Computed values

Sn3Ge3Se3STe2 (space group Cm) was studied in GGA-PBEsol, where its energy of mixing from Sn3Ge3Se4Te2 and Sn3Ge3S4Te2 in the Cm structure equals -1.222 meV/atom.